Simulation summary

## O4S5ThY2Zn4 [P-4m2, no. 115]
HISS results
calculated electronic band gap at the HISS level: 4.01 eV
calculated E_g^dir − E_g (HISS): 0.00 eV

## normal spinel magnesium thioindate
HISS results
calculated electronic band gap at the HISS level: 3.12 eV
calculated E_g^dir − E_g (HISS): 0.00 eV

## Be4S5Zn [P2_1, no. 4]
HISS results
calculated electronic band gap at the HISS level: 5.06 eV
calculated E_g^dir − E_g (HISS): 0.33 eV

## Sr23HgSi8O40 [Pmm2]
HISS results
calculated electronic band gap at the HISS level: 4.91 eV

## BeMgS4Zn2 [Pc, no. 7]
HISS results
calculated electronic band gap at the HISS level: 4.76 eV
calculated E_g^dir − E_g (HISS): 0.00 eV

## Tl2GeO3 [Pnma]
HISS results
calculated electronic band gap at the HISS level: 3.70 eV
calculated E_g^dir − E_g (HISS): 0.12 eV

## CdLi2O4Si [I-42m, no. 121]
HISS results
calculated electronic band gap at the HISS level: 5.31 eV
calculated E_g^dir − E_g (HISS): 0.78 eV

## Al3As2GaP2 [C2, no. 5]
HISS results
calculated electronic band gap at the HISS level: 2.46 eV
calculated E_g^dir − E_g (HISS): 0.00 eV